DFT results

* BaN3Ti2 [Immm, #71]: DFT (PBEsol) theoretical energy band gap 0.00 eV
* AlCu2Ti [Fm-3m, #225], +2% biaxial strain in the (110) plane: HISS (remark: without LO-TO splitting) highest phonon wavenumber at q = 0 (without LO–TO splitting) 305 cm⁻¹
* CsRbSbF5 [Amm2], -0.8% biaxial strain in the (100) plane: optB88-vdW theoretical lowest direct band-gap energy E_dir 4.863 eV
* InSb3Se4Te2 [R3m]: HSE06 hybrid DFT (remark: doubtful: it includes the strain energy of another functional's geometry) formation energy per atom -0.24 eV per atom